First-principles data

At the DD-r²SCAN level, $\mathrm{In_{Hf}}$ in monoclinic HfO$_2$ (spin magnetic moments of 2 and 1 μB in charge states +1 and 0, respectively) (remark: the same atoms are lower as another defect; from an extrapolated curve; such values missed their lab check) shows an energy released on relaxing charge state +1 from the equilibrium geometry of charge state 0 to its own of 1.11 eV and a Huang–Rhys factor in charge state +1, starting from the geometry of charge state 0 of 35.